Simulation summary

NbMn2Al in Fm-3m by r²SCAN -> density of states N(E) averaged over approximately E_F ± 0.2 eV 0.556 states/eV per atom, mean Fermi velocity ⟨v_F⟩ 2.983 10⁵ m/s, spin polarisation of the electronic states near the Fermi level 36.30 %, maximum spin magnetic moment on a single atom 2.634 μB
TaNbC in P3m1, +4.5% biaxial strain in the (10-10) plane, other dimensions held by GGA-PBEsol (remark: doubtful: the k-mesh, or the interpolation on it, may be too coarse) -> density of states N(E) averaged over approximately E_F ± 0.2 eV 0.274 states/eV per atom
Fe3NiB2 in Fmm2 by TPSS -> density of states N(E) averaged over approximately E_F ± 0.2 eV 0.515 states/eV per atom, spin polarisation of the electronic states near the Fermi level -17.60 %, maximum spin magnetic moment on a single atom 2.243 μB
ZrVN2 in R-3m, at the lattice parameters of ZrTiN2 by GGA-PBEsol -> density of states N(E) averaged over approximately E_F ± 0.2 eV 0.524 states/eV per atom, mean Fermi velocity ⟨v_F⟩ 4.435 10⁵ m/s
NbNi2In in P4/mmm by GGA-PBE -> density of states N(E) averaged over approximately E_F ± 0.2 eV 0.743 states/eV per atom, mean Fermi velocity ⟨v_F⟩ 3.019 10⁵ m/s
Ba2ZrMoO6 in Fm-3m, uniaxial strain ε = -3.6% along [111] by r²SCAN -> density of states N(E) averaged over approximately E_F ± 0.2 eV 0.300 states/eV per atom, spin polarisation of the electronic states near the Fermi level 99.54 %
InGa2SbBi2 in P3m1, biaxially strained by +1.5% in the (0001) plane, cell otherwise fixed by vdW-DF-cx -> density of states N(E) averaged over approximately E_F ± 0.2 eV 0.079 states/eV per atom, energy difference ΔE with respect to the unstrained lattice 4.828 meV/atom, mean in-plane stress σ_∥ (positive = tensile) 1.401 GPa
Fe2CoPd5 in P4/mmm, biaxial ε_∥ = +0.75%, (100) plane by BLYP -> density of states N(E) averaged over approximately E_F ± 0.2 eV 0.684 states/eV per atom, spin polarisation of the electronic states near the Fermi level -59.52 %, maximum spin magnetic moment on a single atom 3.162 μB